Formula	Space group	System	Method	Remark	Density of states within about 0.2 eV of the Fermi level [states/eV per atom]
cubic Ti3Sn	Pm-3m	(001)-plane biaxial strain: -1.6%	r²SCAN	doubtful: the average over energy may be far from the value at the Fermi level itself, and can even change the other way	1.210